Simulation summary

Al3Te5Tl (space group P21) | r2SCAN+rVV10 | net magnetic moment: 0.00 μB per atom
Rh3Al4 (space group P4/mmm) | PBE | net magnetic moment: 0.00 μB per atom